Computed values

Mg3ZnO4 (Pmm2), ε_biax = +3% in the (001) plane, all other strains zero by HSE06 -> theoretical smallest direct gap 4.171 eV
Ca2Rh3As (R-3m), ε_biax = +1% in the (0001) plane, all other strains zero by r2SCAN (remark: without LO-TO splitting) -> highest zone-center phonon 253 cm⁻¹